DFT results

Ti₂MoAu (space group P4/mmm) by hybrid DFT (HSE06) → lowest optical phonon at the zone centre (negative if imaginary) 116.0 cm⁻¹
Ti3NiRh2 (space group P4/mmm) by DFT (PBEsol) → lowest optical phonon at the zone centre (negative if imaginary) 69.63 cm⁻¹
ZrSn3S7Se (space group P3m1), +2.25% shear strain between [11-20] and [1-100] by rVV10 → lowest optical phonon at the zone centre (negative if imaginary) 18.90 cm⁻¹
Ta₂CN (space group P3m1) by DFT (r2SCAN) → lowest optical phonon at the zone centre (negative if imaginary) 91.36 cm⁻¹
Th4N4I3Br (space group I4mm) by PET-MAD-S 1.6 (machine-learned potential) → lowest optical phonon at the zone centre (negative if imaginary) 57.97 cm⁻¹
Ba4N2HI (space group R-3m) by PBE0+SOC → lowest optical phonon at the zone centre (negative if imaginary) 24.72 cm⁻¹
Ba4SiGeS4Se4 (space group Pm), -1.5% uniaxial strain along [010] by DFT (PBEsol) → lowest optical phonon at the zone centre (negative if imaginary) 47.74 cm⁻¹, mean electronic relative permittivity 5.679, long-wavelength refractive index (mean over directions) 2.383
BaAg₂SiS₂Te₂ (space group C2) by SevenNet-l3i5 (machine-learned potential) → lowest optical phonon at the zone centre (negative if imaginary) -26.81 cm⁻¹
Ca₃SnF₂ (space group Cmcm), (001) biaxial strain, ε_∥ = +1.6%, ε_⊥ = 0 by DFT (PBEsol) → lowest optical phonon at the zone centre (negative if imaginary) 51.67 cm⁻¹
MgCdTe₂ (space group P4̄m2), pressurized to 1.5 GPa by DFT (r2SCAN) → lowest optical phonon at the zone centre (negative if imaginary) 40.84 cm⁻¹, lattice thermal conductivity along the c axis at 300 K 4.958 W/(m K)
Rb₂NaZnF₆ (space group Fm3̄m) by DFT (PBEsol) → lowest optical phonon at the zone centre (negative if imaginary) 80.82 cm⁻¹
YPt₃B (space group P4mm) by DFT (PBEsol) → lowest optical phonon at the zone centre (negative if imaginary) 87.33 cm⁻¹, resistivity from phonons at 300 K (in the basal plane) 10.63 μΩ cm, resistivity from phonons at 300 K (along c) 8.644 μΩ cm, electron-phonon coupling constant λ 0.150, electrons' mean free path at 300 K 23.91 nm